First-principles data

[GGA-PBEsol] HfSSe (Pnma, #62): Debye temperature ΘD from the average sound velocity = 267.5 K
[MACE-MPA-0 (machine-learned potential)] Y3LuGa3B (Cm): Debye temperature ΘD from the average sound velocity = 278.0 K
[GGA-PBEsol] AlGaO8Ta2 (Cm, #8): Debye temperature ΘD from the average sound velocity = 483.0 K
[r²SCAN] Ge2Se8SiSn (P-4, #81): Debye temperature ΘD from the average sound velocity = 181.0 K
[GGA-PBEsol] Al2BaO6Zr (P-3m1, #164): Debye temperature ΘD from the average sound velocity = 465.1 K
[MACE-MPA-0+D3(BJ) (machine-learned potential)] MoN4Sc2 (Fddd, #70): Debye temperature ΘD from the average sound velocity = 438.7 K
[GGA-PBEsol] RuRhP (F-43m): Debye temperature ΘD from the average sound velocity = 407.5 K
[r²SCAN] MgInGaTe4 (I-4): Debye temperature ΘD from the average sound velocity = 180.6 K
[HSE] CoP2Y (I-4m2, #119): Debye temperature ΘD from the average sound velocity = 510.6 K
[GGA-PBEsol] LaS2Tl (R3m, #160): Debye temperature ΘD from the average sound velocity = 186.6 K
[HISS] AsNb3Si5 (C2, #5): Debye temperature ΘD from the average sound velocity = 685.9 K
[HISS] Li2PbRaSe4 (I-42m, #121): Debye temperature ΘD from the average sound velocity = 186.7 K
[GGA-PBEsol] AlIrTa (Imma, #74): Debye temperature ΘD from the average sound velocity = 374.2 K
[GGA-PBEsol] Ta4CN (C2/m): Debye temperature ΘD from the average sound velocity = 424.1 K
[GFN1-xTB (tight binding)] In3P2As (Pmn21): Debye temperature ΘD from the average sound velocity = 228.9 K
[SG4] CsKS (P4_2/mmc, #131): Debye temperature ΘD from the average sound velocity = 134.2 K
[HSE03] Br2H2O2PbSr (Cm, #8): Debye temperature ΘD from the average sound velocity = 179.3 K
[GGA-PBEsol] MgSnSb2 (I-42d): Debye temperature ΘD from the average sound velocity = 188.6 K
[GGA-PBEsol] Rb2InBiCl6 (R3): Debye temperature ΘD from the average sound velocity = 124.9 K
[GGA-PBEsol] NiO6SSr (P312, #149): Debye temperature ΘD from the average sound velocity = 555.4 K
[GGA-PBEsol] RhTi3 (Cmcm, #63): Debye temperature ΘD from the average sound velocity = 412.6 K
[r²SCAN] HfMgO6Sc2 (R-3, #148): Debye temperature ΘD from the average sound velocity = 550.0 K
[GGA-PBEsol] AsLi2O4Tl (I-42m, #121): Debye temperature ΘD from the average sound velocity = 243.9 K
[GGA-PBEsol] Br2NaRb (R-3m, #166): Debye temperature ΘD from the average sound velocity = 164.1 K
[GGA-PBEsol] CSi5 (P2/m, #10): Debye temperature ΘD from the average sound velocity = 647.8 K
[GGA-PBEsol] GaIn5P5Sb (Pmm2, #25): Debye temperature ΘD from the average sound velocity = 277.3 K
[GGA-PBEsol] Ca4ClIN2 (P-6m2, #187): Debye temperature ΘD from the average sound velocity = 394.8 K
[r²SCAN] GdO4Sr (Cm, #8): Debye temperature ΘD from the average sound velocity = 269.7 K
[GGA-PBEsol] CaHgTe4Zn2 (I-4, #82): Debye temperature ΘD from the average sound velocity = 136.7 K
[GGA-PBEsol] CNNbTa (Pmma, #51): Debye temperature ΘD from the average sound velocity = 571.5 K
[r²SCAN] Ru2SiW (P4/mmm, #123): Debye temperature ΘD from the average sound velocity = 487.6 K
[SOGGA] Y2O2ClBr (P4mm): Debye temperature ΘD from the average sound velocity = 302.4 K